Computed values

transition-state theory on rev-vdW-DF2//r²SCAN+rVV10 (no better than guessing on published processes) gives the initial uptake of MoO2Br2 after the inhibitor bis(dimethylamino)dimethylsilane (100 Pa; a full layer wherever it stays) on bare TiN(100) versus amorphous SiO2 with 4.1 OH per nm² (precursor at 10 Pa) (remark: this method missed its lab check on sticking probabilities; first steps on ideal surfaces, not a film's selectivity; one patch of a glass that a learned potential made; the slab has a lower form; this approach missed its lab check on selectivity) a log10 of the uptake rate on TiN(100) over that on SiO2 (250 °C) of 7.2.